Q: What does r2SCAN give for WSc₂Ba₃O₉(011̄1) surface in P3̄m1 (outermost layer O, subsurface Ba₃O and, on the other side, outermost layer Sc₂WO₆, subsurface O)?
A: The mean surface energy is 1.16 J/m², the filled surface states above valence top is 0.60 eV, the empty surface states below conduction bottom is 0.14 eV and the mean tensile surface stress averaged over directions is 1.6 N/m.

Task: estimate the HSE06 result for Sn₄MnTe₅(100) surface in I4 (outermost layer SnTe, subsurface MnTe, from the bulk band edges).
Answer: electron affinity 3.89 eV

Q: What does r2SCAN give for shandite Pb₂Ni₃S₂(011̄2) surface (outermost layer S, subsurface 2 Ni)?
A: The work function is 5.47 eV.

Task: estimate the DD-RSH-CAM result for W at the Nb position in Nb₂Sr₄O₉ in P6₃/m.
Answer: transition level above valence band (+1/0) 5.06 eV, transition level below conduction band (+1/0) 2.07 eV, transition level above valence band (0/-1) 5.54 eV and transition level below conduction band (0/-1) 1.59 eV

Task: estimate the r2SCAN with HSE06 band edges result for the Cd vacancy in ordered CdSn₀.₅Ge₀.₅P₂ in I4̄ (Wyckoff 2c, x = 0, y = 0.5, z = 0.25, in the chemical potential limit that most favors the defect) (remark: further charges may be stable).
Answer: formation energy with Fermi level at valence band top (charge +2) 1.60 eV, formation energy with Fermi level at valence band top (charge +1) 2.00 eV, formation energy with Fermi level at valence band top (charge 0) 2.54 eV, formation energy with Fermi level at valence band top (charge -1) 3.08 eV and formation energy with Fermi level at valence band top (charge -2) 3.36 eV

Q: What does r2SCAN give for the neutral Sb vacancy in AgSbF₆ in Ia3̄ (under antimony-rich conditions)?
A: The unrelaxed formation energy is 18.63 eV and the change of net moment is 1 μB.

Task: estimate the r2SCAN with HSE06 band edges result for the Zn vacancy in BeZnGe₂N₄ in I4̄.
Answer: unpaired electrons (charge -1) 1 and unpaired electrons (charge -2) 0.00

Task: estimate the r2SCAN with HSE06 band edges result for the H vacancy in Ba(ClO₃)₂·H₂O in C2/c.
Answer: transition level above valence band (+1/0) 1.36 eV, transition level below conduction band (+1/0) 5.74 eV, transition level above valence band (0/-1) 3.01 eV and transition level below conduction band (0/-1) 4.09 eV

Q: What does r2SCAN with HSE06 band edges give for a Sc antisite on the Cu site in 2H-ScCuO₂ in P6₃/mmc (remark: further charges may be stable)?
A: The unpaired electrons (charge +2) is 0.00, the unpaired electrons (charge +1) is 1, the unpaired electrons (charge 0) is 0.00, the unpaired electrons (charge -1) is 1, the unpaired electrons (charge -2) is 0.00 and the unpaired electrons (charge -4) is 0.00.

Q: What does r2SCAN give for the (111) surface of CaCr2Al20 in Fd-3m (ending in Ca over 3 Al)?
A: The work function is 3.52 eV.

Task: estimate the r2SCAN result for K₂GeF₆(101̄0) surface in P3̄m1 (outermost layer K, subsurface F).
Answer: surface energy 0.27 J/m2

Q: What does r2SCAN with HSE06 band edges give for the H interstitial in PdZnF₆ in R3̄ (growth conditions giving the lowest defect formation energy)?
A: The formation energy with Fermi level in mid gap is 0.44 eV.